rhombohedral CoSr2Ge [No. 160], +2% uniaxial deformation along [0001], cell otherwise fixed; SG4; theoretical VBM–CBM gap 0.00 eV
InAl2B5N8 [P3m1], on the lattice of GaAl2B5N8; HSE06+D3(BJ); theoretical VBM–CBM gap 0.00 eV
tetragonal ZnRu2CrN [No. 123]; hybrid DFT (HSE06); theoretical VBM–CBM gap 0.00 eV
Zr3Se4Te2 [C2/m]; HSE06+D3(BJ); theoretical VBM–CBM gap 0.35 eV
BaCa3O4 [Pm-3m], on the lattice of SrCa3O4; DD-r2SCANH; theoretical VBM–CBM gap 4.50 eV
VPd3 [P63/mmc], +1.5% biaxial strain in the (0001) plane, other dimensions held; rVV10; theoretical VBM–CBM gap 0.00 eV
Zr4TiMg5 [P4/mmm], +2% biaxial strain in the (001) plane; hybrid DFT (HSE06); theoretical VBM–CBM gap 0.00 eV
rhombohedral ordered ZnS0.6Se0.4 [No. 160], -2.25% uniaxial deformation along [0001], cell otherwise fixed; r2SCANh; theoretical VBM–CBM gap 2.81 eV
HfZrTi2Pd4Cu4Ga4 [I-42m], at 2.5 GPa; DFT (PBEsol); theoretical VBM–CBM gap 0.00 eV
HfAl2F8 [C2/m], +2% biaxial strain in the (010) plane, other dimensions held; DFT (r2SCAN); theoretical VBM–CBM gap 2.89 eV
calcite-type iron borate; hybrid DFT (HSE06); theoretical VBM–CBM gap 3.55 eV
orthorhombic BiSn4Ga2As [No. 39]; hybrid DFT (HSE06); theoretical VBM–CBM gap 0.00 eV
orthorhombic aluminum tetraoxycarbide (Al4CO4) [No. 36], ε_[100] = +0.5%, uniaxial; r2SCANh; theoretical VBM–CBM gap 5.05 eV
monoclinic NbTaLa2O8 [No. 5], -2.25% equibiaxial strain in (100); DFT (LDA); theoretical VBM–CBM gap 3.68 eV
RbUO3Cl [P21/m], +3% uniaxial strain along [100]; hybrid DFT (HSE06); theoretical VBM–CBM gap 3.82 eV
rhombohedral Hg2Zn2SSe3 [No. 160]; hybrid DFT (HSE06); theoretical VBM–CBM gap 0.55 eV
CaNi4Ga3 [R-3m]; r2SCAN-L; theoretical VBM–CBM gap 0.00 eV
trigonal SnGeTe3 [No. 162]; hybrid DFT (HSE06); theoretical VBM–CBM gap 0.00 eV
monoclinic C10H10Cl4N2Pt [No. 12], P = 6 GPa; DD-r2SCANH; theoretical VBM–CBM gap 2.92 eV
tetragonal Ni12Fe3Mn [No. 123]; DFT (PBEsol); theoretical VBM–CBM gap 0.00 eV
monoclinic Ni8RhFe3 [No. 12]; DFT (r2SCAN); theoretical VBM–CBM gap 0.00 eV
Mg3Hg5S7Se [P3m1]; SG4; theoretical VBM–CBM gap 0.00 eV
NiGe2 [Cmce], -1% biaxial strain in the (010) plane; DFT (PBEsol); theoretical VBM–CBM gap 0.00 eV
C4H12CuN2O4 [P21/c]; optB86b-vdW+U; theoretical VBM–CBM gap 2.48 eV